Simulation summary

C6H6Te6 [P21/c] by rVV10 -> electron effective mass 1.96 m_0
barium strontium yttrium oxide (BaSrY₂O₅) [P1̄], P-1 order with 100% unlike pairs by PBEsol -> hole eff. mass (directional harmonic avg.) 1.386 m_0, energy relative to the ordered Cm structure -2.985 meV/atom
zirconium platinum selenide (ZrPt₂Se₆) [C2/m], +2.4% biaxial strain in the (001) plane by rev-vdW-DF2 (remark: doubtful: the gap is so narrow that the bands may be inverted) -> electron effective mass 0.54 m_0
intermetallic Co₃Ga₂Al [I4/mmm], I4/mmm order with 67% unlike pairs by SevenNet-0 (machine-learned potential) -> polycrystalline shear modulus in the Voigt-Reuss-Hill approximation 62.92 GPa, VRH Young's modulus 169.7 GPa, highest zone-center phonon frequency of the computed cell 293.5 1/cm, energy relative to the ordered P4/mmm structure 4.551 meV/atom, Poisson's ratio νH in the Hill approximation 0.349, aggregate compressional wave velocity VP 5.815 km s⁻¹
intermetallic La₄RhAg₃ [Pmm2] by r2SCAN (remark: without LO-TO splitting) -> maximum zone-center phonon frequency (no LO-TO splitting) 135 1/cm
SrCaMg2Ag4 [Pmm2], -1.2% biaxial strain in the (010) plane by PBEsol -> volume per atom 23 Å3/atom
intermetallic Ni₂Pd₂Cu [Cmcm] by r2SCAN -> total magnetic moment per atom 0.4 μ_B/atom
SrCuGe3 [I4mm], on the lattice of SrPdGe3 by r2SCAN -> average DOS within approximately ±0.2 eV of the Fermi level 0.221 states/eV per atom